First-principles data

When a (110)-oriented surface of IrCs3H6 [Fm-3m] (12.7 Å thick film) is calculated with r2SCAN+D3(BJ)+SOC, the electron affinity is 1.02 eV.